Calculated properties

We ran vdW-DF3-opt2 on MgCdPd3Si (space group R3m) (+1.6% strain along [1-100], no Poisson relaxation) and found that its density of states N(E) averaged over approximately EF ± 0.2 eV is 0.226 states/eV per atom, its energy relative to the unstrained structure is 2.279 meV/atom and its uniaxial normal stress (compression negative) is 3.044 GPa.